[r²SCAN] amorphous Ga2O3, Ga atom (bonded to 5 O; 3.94 Å from the defect) at an O vacancy holding one H (charge +1; as H on metal; the missing O was bonded to 3 Ga; nearest metals Ga at 1.9 Å, Ga at 2.0 Å, Ga at 2.4 Å, Ga at 2.8 Å and Ga at 3.6 Å) (remark: not checked against measurements; a learned potential made the glass; without the cell's charged background, about 0.2 eV higher per unit of positive charge; with the core hole its sign may differ): Ga 1s binding energy shift in the initial-state approximation, relative to the Ga mean in the pristine film = 0.04 eV, initial-state Ga 1s core-level shift (CLS) from the same atom's binding energy in the pristine structure = 0.47 eV
[r²SCAN] amorphous mixed oxide of indium, gallium and zinc in the atomic proportions 4:1:1, Ga atom (bonded to 4 O; 2.78 Å from the defect) at interstitial H (charge -1; as H on metal; nearest metals Zn at 1.7 Å, In at 1.8 Å, Ga at 2.8 Å, In at 3.3 Å and In at 3.4 Å) (remark: not checked against measurements; a learned potential made the glass; usually not the lowest form at this charge; without the cell's charged background, about 0.2 eV higher per unit of positive charge; with the core hole its sign may differ): Ga 1s binding energy shift in the initial-state approximation, relative to the Ga mean in the pristine film = -0.35 eV, initial-state Ga 1s core-level shift (CLS) from the same atom's binding energy in the pristine structure = 0.00 eV
[r²SCAN] amorphous In-Ga-O with In:Ga = 1:1, Ga atom (bonded to 4 O and 1 H; to 5 O without the defect; 1.92 Å from the defect) at an O vacancy holding two H (charge 0; as two H on metals; the missing O was bonded to 2 In and 2 Ga; nearest metals Ga at 2.2 Å, Ga at 2.2 Å, In at 2.3 Å, In at 2.8 Å and In at 3.4 Å) (remark: not checked against measurements; a learned potential made the glass; with the core hole its sign may differ): Ga 1s binding energy shift in the initial-state approximation, relative to the Ga mean in the pristine film = 0.54 eV, initial-state Ga 1s core-level shift (CLS) from the same atom's binding energy in the pristine structure = 0.45 eV
[r²SCAN] amorphous mixed oxide of indium, gallium and zinc in the atomic proportions 10:1:1, Ga atom (bonded to 4 O; 3.83 Å from the defect) at an O vacancy with one H 2.3 Å away (charge -1; as H on metal; the missing O was bonded to 3 In; the metals nearest to the vacant site are In at 1.5 Å, In at 1.9 Å, In at 2.3 Å, In at 3.1 Å and In at 3.5 Å) (remark: not checked against measurements; a learned potential made the glass; it may ionize in a larger cell; metals trap two of the electrons, and in HSE06 such forms are almost never as stable as charge +1; without the cell's charged background, about 0.2 eV higher per unit of positive charge; with the core hole its sign may differ): Ga 1s binding energy shift in the initial-state approximation, relative to the Ga mean in the pristine film = -0.26 eV, initial-state Ga 1s core-level shift (CLS) from the same atom's binding energy in the pristine structure = -0.06 eV